Simulation summary

formula & symmetry & system & method & remark & result \\
\hline
germanium & - & B on a lattice site neighboring a vacancy (B_Ge–V_Ge), spin-polarized, total moment 0 μB at charge state -1 and 1 μB at charge state -2 & HISS & the spin is unsure; the pair isn't bound at some charges; such barriers missed their lab check, and real ones can be far lower & Marcus capture barrier (electron capture at charge -1) 0.38 eV \\
monoclinic hafnium dioxide & - & Nb on the Hf site neighboring Si on the Hf site (Nb_Hf–Si_Hf), spin-polarized, total moment 1 μB at charge state +2 and 0 μB at charge state +1 & HSE06 & the same atoms are lower as another defect; the host also self-traps holes; from an extrapolated curve; such barriers missed their lab check, and real ones can be far lower & Marcus capture barrier (hole capture at charge +1) 0.14 eV \\
monoclinic zirconium oxide & P2_1/c, no. 14 & Pt on the Zr site (Pt_Zr), total magnetic moment 1 μB for q = -1 and 0 μB for q = -2, metastable configuration at q = -1 & HSE06 & one charge is never the lowest (negative U); the host also self-traps holes; such barriers missed their lab check, and real ones can be far lower & Marcus capture barrier (hole capture at charge -2) 0.36 eV \\
monoclinic gallia & - & N on the O site neighboring the Ga vacancy (N_O–V_Ga), Ga site: 4-fold O coordination, mean distance 1.84 Å, O site: 3-fold Ga coordination, mean distance 1.87 Å, net moment 1 μB (q = +1) and 2 μB (q = 0), metastable geometry for q = +1 & HISS & it has rearranged away from the named sites; the same atoms are lower as another defect; one charge is never the lowest (negative U); one vibration describes it poorly; from an extrapolated curve; such barriers missed their lab check, and real ones can be far lower & Marcus capture barrier (electron capture at charge +1) 0.20 eV \\
cubic diamond (carbon) & - & Mg on a lattice site neighboring a H interstitial (Mg_C–H_i), spin-polarized, total moment 2 μB at charge state +1 and 1 μB at charge state 0 & HISS & other motions may carry the capture; the carrier moves to other atoms on the way, and a lower barrier may exist; such barriers missed their lab check, and real ones can be far lower & Marcus capture barrier (hole capture at charge 0) 1.58 eV \\
rutile (titanium(IV) oxide) & - & Pd on the Ti site (Pd_Ti), spin-polarized, total moment 1 μB at charge state -1 and 2 μB at charge state -2 & DD-r²SCAN & depends on the cell's size; such barriers missed their lab check, and real ones can be far lower & Marcus capture barrier (electron capture at charge -1) 0.02 eV \\
4H-SiC & P63mc & Sc on Si's site next to a vacancy of Si, on the hexagonal site of Si and the quasi-cubic site of Si, net spin 3 μB at charge -2 and 2 μB at charge -3 & HSE06 & the same atoms are lower as another defect; the spin is unsure; the pair isn't bound at some charges; such barriers missed their lab check, and real ones can be far lower & Marcus capture barrier (electron capture at charge -2) 0.02 eV \\
zinc-blende GaAs & F-43m & Sn on Ga's site next to a vacancy of As, net spin 1 μB at charge +1 and 0 μB at charge 0, in a metastable form at charge +1 & HISS & one charge is never the lowest (negative U); one vibration describes it poorly; other motions may carry the capture; such barriers missed their lab check, and real ones can be far lower & Marcus capture barrier (electron capture at charge +1) 0.05 eV \\
wurtzite GaN & P63mc & Ge on Ga's site next to interstitial N, net spin 2 μB at charge +2 and 1 μB at charge +1 & HSE06 & the pair isn't bound at some charges; the carrier changes its orbital on the way; such barriers missed their lab check, and real ones can be far lower & Marcus capture barrier (electron capture at charge +2) 0.45 eV; classical capture barrier from the configuration-coordinate curves (hole capture at charge +1) 0.04 eV; Marcus capture barrier (hole capture at charge +1) 0.03 eV \\
low quartz (silicon(IV) oxide) & - & C on the O site neighboring P on the Si site (C_O–P_Si), spin-polarized, total moment 2 μB at charge state +1 and 1 μB at charge state 0 & DD-r²SCAN & such barriers missed their lab check, and real ones can be far lower & Marcus capture barrier (hole capture at charge 0) 2.43 eV \\
rhombohedral lanthanum aluminum oxide & - & H interstitial (H_i), spin-polarized, total moment 1 μB at charge state 0 and 0 μB at charge state -1 & r2SCAN & one charge is never the lowest (negative U); other motions may carry the capture; one vibration describes it poorly; such barriers missed their lab check, and real ones can be far lower & Marcus capture barrier (hole capture at charge -1) 0.12 eV \\
elemental silicon & - & N on a lattice site neighboring a C interstitial (N_Si–C_i), spin-polarized, total moment 0 μB at charge state +1 and 1 μB at charge state 0 & r2SCAN & other motions may carry the capture; the carrier changes its orbital on the way; such barriers missed their lab check, and real ones can be far lower & Marcus capture barrier (electron capture at charge +1) 0.25 eV \\